{"formula": "near-interface N_O plus H in an a-HfO2/a-InGa3Zn2O8 stack", "case": "distance from interface 1 into the amorphous InGa3Zn2O8: 0.6 Å", "xc": "HSE06", "remark": "one site in one model; the glass itself may hold the carrier; the passivant doesn't stay bonded at the defect; includes a wider rearrangement of the stack; this method missed its lab check", "E_t − E_v (+5/+4), a-InGa3Zn2O8 [eV]": 2.32, "E_t − E_v (+5/0), a-InGa3Zn2O8 [eV]": 2.40, "E_t − E_v (+4/0), a-InGa3Zn2O8 [eV]": 2.41}
{"formula": "oxygen-vacancy–hydrogen complex near the interface of an amorphous Al2O3 film on amorphous InGa3Zn2O8", "case": "distance from interface 1 into the amorphous Al2O3: 1.2 Å", "xc": "r2SCAN", "remark": "one site in one model; one charge is only metastable; the defect moves or rebonds away from this site; the same calculation in HSE06 missed its lab check", "E_t − E_v (+1/0), a-InGa3Zn2O8 [eV]": 3.74, "E_t − E_v (+1/-1), a-InGa3Zn2O8 [eV]": 3.16}